| crystal | space group | method | volume per atom [Å³/atom] |
|---|---|---|---|
| Rh6RuTe8 | P-3m1 | r2SCAN+rVV10 | 21 |